Calculated properties

DFT (r2SCAN) gives the (010) surface plane of Al1 Ba3 Zn2 in C2/c a work function of 1.9 eV.

DFT (r2SCAN) predicts that the (10$\bar{1}$2) surface plane of ordered Hf$_{0.25}$Zr$_{0.75}$ in P6$_3$/mmc has a work function of 3.5 eV.